Calculated properties

When monoclinic ordered In1.5Ga0.5NAs(010) surface [Cm] (film 7.7 angstroms in thickness) is calculated with EV93, the calculated band gap is 0.80 eV.